Computed values

formula, space group, functional, atomic volume [Å³/atom]
triclinic ordered Ir2Te2.25S0.75, P1, GGA-PBEsol, 20.7
rhombohedral Al4GaAg2, R-3m, GGA-PBEsol, 16.4